Simulation summary

formula  symmetry  case  theory  result
Al2IrSr2  C2/m, no. 12  in the unit cell of Sr2IrGa2  GAM  DOS within ~0.2 eV of EF 0.663 states/eV per atom
BiTaTi2Zr4  Amm2, no. 38  -  GGA-PBEsol  volume 20 Å^3/atom